| formula | symmetry | case | functional | remark | ⁹³Nb quadrupolar coupling constant (C_Q) [MHz] |
|---|---|---|---|---|---|
| monoclinic HfO2 | P21/c | Nb on Hf's site next to S on O's site, charge 0, spin 1/2, on the O site with 3 Hf at a mean 2.08 Å, about C1 symmetry, nucleus: Nb with 6 O at 2.09 to 2.23 Å and 1 S at 2.31 Å, part of the defect and with the most spin | DD-PBE0 on HSE06 geometries | not checked against measurements | 87.1 |